Computed values

rev-vdW-DF2//r2SCAN+rVV10 gives the reaction B-O-H* + Ti(OMe)4 → B-O-Ti(OMe)3* + MeOH (next cycle's ligand exchange; following O-H* + BCl3 → O-BCl2* + HCl and then O-BCl2* + H2O → O-BCl(OH)* + HCl and then O-BCl(OH)* + H2O → O-B(OH)2* + HCl; the grafted B is bonded to one O of the surface) on (101) surface of α-cristobalite SiO2 with 4.9 Q³ silanols per nm² (1.63 nm² surface cell) (remark: r2SCAN+rVV10 missed its lab check on barriers) an intrinsic activation energy (adsorbed state to transition state) of 0.51 eV, a transition-state energy relative to the separated reactants of -0.57 eV, a backward activation energy from the adsorbed product complex of 0.40 eV and a maximum rise in energy from any state to a later one on the full reaction and desorption profile of 0.74 eV.